Calculations on a surface Ru atom (bonded to 9 Ru, and to C and O of the adsorbate; 0.1 Å above the adsorbate-free surface's top heavy atom) beside intact adsorbed MeCHO on uncovered (0001) face of ruthenium (adsorbed at a surface density of 0.99 × 10¹⁴ per cm²) with r²SCAN on r²SCAN+rVV10 geometries (remark: at best metastable, as a reacted form is lower) yield a ground-state Bader charge of Ru of 0.14 e and a final-state Bader charge of Ru, including the core-hole charge of -0.15 e.